First-principles data

RPBE ΔSCF on r2SCAN+rVV10 geometries predicts that a bare RuO2 (110) substrate has an E_B(O 1s) in the bulk (interior line, E_F = 0, calibrated to one experimental peak) of 529.54 eV. CCSD(T)//PBE0-D3(BJ) gives the gas-phase reaction BH2F → BF + H2 (remark: the same calculation in ωB97M-V missed its lab check on main-group barriers) an enthalpy barrier at 298 K for one step of 393.8 kJ/mol. r2SCAN+rVV10 predicts that antiparallel bilayer PtSe2 halfway between the AbC AcB and AbC BaC stackings (-2% equibiaxial strain, bottom-up stacking notation, uppercase anions) (remark: not checked against measurements) has a stacking energy ΔE_stack relative to the AbC AcB registry of 21.35 meV per unit cell and an interlayer spacing d (between the facing atomic planes) of 3.206 Å. ωB97X-D3(BJ) predicts that the reactant complex of the gas-phase reaction HfCp2Cl2 + SiF(OH)(OSiH3)2 → Hf(OSiF(OSiH3)2)Cp2Cl + HCl (singlet; second reactant: a molecular model of a silanol beside a fluoride; surface modeled: silica) has a r(Hf–Cl) of the scissile bond of 2.45 Å, a Mayer bond index of the Hf-Cl bond that the reaction cleaves of 0.86, a r(H–O) of the scissile bond of 0.97 Å, a Mayer bond index of the H-O bond that the reaction cleaves of 0.89, a d(Hf–O) for the bond formed by the reaction of 4.40 Å and a Mayer bond order for the hafnium–oxygen bond established in the course of the reaction of 0.00. PBEsol with spin-orbit coupling gives an NbOI2-type monolayer of NbOBr2 (at -4% biaxial strain, relaxed from a polar start) (remark: not checked against measurements; it has no polar well) a valence band maximum at the S point with respect to the top-surface vacuum level of -5.622 eV and a conduction band edge at Γ with respect to the vacuum level above the slab of -4.939 eV. PBEsol predicts that the band of the bend of OH bonded to Ta (the 2nd highest in wavenumber of 3 such; 2 modes per cell) on amorphous Ta2O5 surface carrying 4.7 × 10¹⁴ OH/cm² (lateral cell size 1.3 nm²) (remark: not checked against measurements; one small patch, and a learned potential made the glass) has an infrared band strength per cell for out-of-plane polarisation of 71 km/mol. rev-vdW-DF2//r2SCAN+rVV10 gives the reaction O-H* + Hf(OtBu)4 → O-Hf(OtBu)3* + tBuOH (Hf(OtBu)4 = tetrakis(tert-butoxo)hafnium) at a full inhibitor layer of butylphosphonic acid (bound by BuPO3H2 + OH* → PC4H10O3* + H2O; 3.4 per nm²) on non-crystalline SiO2 with 4.1 surface OH groups per square nanometer (lateral cell area: 1.45 nm²) (remark: not checked against measurements; crowded by its periodic images; from a constrained structure, not a true saddle; one patch of a glass that a learned potential made; other bonds change too; the slab has a lower form) an activation energy from the adsorbed state of 7.49 eV. PBEsol + Boltzmann transport with a constant mean free path gives In3Te4 (R-3m, no. 166) (structure optimized with r2SCAN) (remark: the same calculation in r2SCAN missed its lab check; without dispersion, so weakly bound layers or chains may lie too far apart; so anisotropic that a polycrystal's value can lie far from the mean) an apparent Hall density at T = 295 K based on the magnitude of the average R_H of 0.263 ×10²² cm⁻³ and a carrier Hall mobility normalised to a mean free path of 1 nm at 295 K of 5.90 cm²/Vs.